HSE06+D3(BJ) predicts that TaW₃S₂Se₆ (P3m1) has a density of states within about 0.4 eV of the Fermi level of 0.146 states/eV per atom.